We ran EAM (force field) on NiCuAl3 (space group P-3m1) (remark: without LO-TO splitting) and found that its ω_max(Γ) is 313 cm^-1.

We ran PET-MAD-S 1.6 (machine-learned potential) on Pt2Cu3 intermetallic (space group R-3m) (remark: without LO-TO splitting) and found that its ω_max(Γ) is 251 cm^-1.

We ran GGA-PBEsol on In4N3Cl3 (space group Cm) (remark: without LO-TO splitting) and found that its ω_max(Γ) is 734 cm^-1.

When MnCoNi2 intermetallic (space group Pmmm) is calculated with GGA-PBEsol (remark: not the ground state; doubtful; without LO-TO splitting), the ω_max(Γ) is 303 cm^-1.

We ran MACE-MPA-0 (machine-learned potential) on TiTaGeSi3 (space group C2) (remark: without LO-TO splitting) and found that its ω_max(Γ) is 365 cm^-1.

When AuInTe2 (space group R3m) is calculated with PET-OMat-S (machine-learned potential) (remark: without LO-TO splitting), the ω_max(Γ) is 165 cm^-1.

When ordered Mg0.2Cd0.2Zn0.6Se (space group Imm2) is calculated with PET-OMat-S (machine-learned potential) (remark: without LO-TO splitting), the ω_max(Γ) is 315 cm^-1.

We ran PET-OMat-S (machine-learned potential) on Ni3Al2Sb2 (nickel aluminum antimonide) (space group Cm) (remark: without LO-TO splitting) and found that its ω_max(Γ) is 299 cm^-1.

We ran PET-OMat-S (machine-learned potential) on Ga2AlB2P5 (space group R3m) (remark: without LO-TO splitting) and found that its ω_max(Γ) is 749 cm^-1.

When NaScSTe (space group R3m) is calculated with GGA-PBEsol (remark: without LO-TO splitting), the ω_max(Γ) is 295 cm^-1.

We ran PET-OMat-S (machine-learned potential) on ordered Zr0.5Ti0.5Si (space group Pmc21) (remark: without LO-TO splitting) and found that its ω_max(Γ) is 416 cm^-1.

When IrPtGeSi (space group Pmc21) is calculated with MACE-MPA-0 (machine-learned potential) (remark: without LO-TO splitting), the ω_max(Γ) is 369 cm^-1.

We ran SevenNet-0 (machine-learned potential) on Sc2In2AlN5 (space group Imm2) (remark: without LO-TO splitting) and found that its ω_max(Γ) is 593 cm^-1.

We ran GGA-PBE on ZrWC (zirconium tungsten carbide) (space group P3m1) (remark: without LO-TO splitting) and found that its ω_max(Γ) is 608 cm^-1.

When ZrVSe4 (zirconium vanadium selenide) (space group Pc) is calculated with MACE-MPA-0 (machine-learned potential) (remark: without LO-TO splitting), the ω_max(Γ) is 198 cm^-1.

We ran PET-OMat-S (machine-learned potential) on Ni2CuSn (space group Ama2) (remark: without LO-TO splitting) and found that its ω_max(Γ) is 242 cm^-1.

When NiIn2 intermetallic (space group I4/mcm) is calculated with SevenNet-l3i5 (machine-learned potential) (remark: without LO-TO splitting), the ω_max(Γ) is 192 cm^-1.

We ran PET-OMAD-S (machine-learned potential) on ordered In0.8Ga0.2Sb (space group R3m) (remark: without LO-TO splitting) and found that its ω_max(Γ) is 201 cm^-1.

We ran SevenNet-0 (machine-learned potential) on Ge3STe2 (space group Cm) (remark: doubtful: it relaxed to a cell whose proportions differ from the given one's by over 8%; without LO-TO splitting) and found that its ω_max(Γ) is 240 cm^-1.

We ran MACE-MPA-0 (machine-learned potential) on InAl2P2As (space group P3m1) (remark: without LO-TO splitting) and found that its ω_max(Γ) is 429 cm^-1.

When HfTiSe4 (space group Pc) is calculated with MACE-MPA-0 (machine-learned potential) (remark: without LO-TO splitting), the ω_max(Γ) is 193 cm^-1.

When ordered Mg0.5Cd0.25Zn0.25O (space group P3m1) is calculated with DFT-LDA (remark: without LO-TO splitting), the ω_max(Γ) is 638 cm^-1.

When ScV2N2Br (space group P-6m2) is calculated with SevenNet-l3i5 (machine-learned potential) (remark: without LO-TO splitting), the ω_max(Γ) is 439 cm^-1.

When ordered Mg0.5Zn0.5Cl2 (space group C2/m) is calculated with DFT-LDA (remark: without LO-TO splitting), the ω_max(Γ) is 350 cm^-1.

When CoCuAl intermetallic (space group I4mm) is calculated with GGA-PBE (remark: without LO-TO splitting), the ω_max(Γ) is 313 cm^-1.

We ran GGA-PBEsol on Fe2Co3Ga intermetallic (space group P4/mmm) (remark: without LO-TO splitting) and found that its ω_max(Γ) is 296 cm^-1.

We ran PET-OMAD-S (machine-learned potential) on Ti2NP (space group R-3m) (remark: without LO-TO splitting) and found that its ω_max(Γ) is 548 cm^-1.

We ran PET-OMat-S+D3(BJ) (machine-learned potential) on Y2Ni2SiTe (space group R3m) (remark: without LO-TO splitting) and found that its ω_max(Γ) is 286 cm^-1.

We ran PET-OMat-S (machine-learned potential) on HfTiNbN3 (hafnium titanium niobium nitride) (space group Imm2) (remark: without LO-TO splitting) and found that its ω_max(Γ) is 589 cm^-1.

We ran GGA-PBEsol on ordered CdS0.4Se0.2Te0.4 (space group R3m) (remark: without LO-TO splitting) and found that its ω_max(Γ) is 279 cm^-1.

We ran MACE-MPA-0 (machine-learned potential) on Ni2AlAs (nickel aluminum arsenide) (space group Pmc21) (remark: without LO-TO splitting) and found that its ω_max(Γ) is 309 cm^-1.

When ScNbSi2 (scandium niobium silicide) (space group Pmn21) is calculated with PET-OMAD-S+D3(BJ) (machine-learned potential) (remark: without LO-TO splitting), the ω_max(Γ) is 440 cm^-1.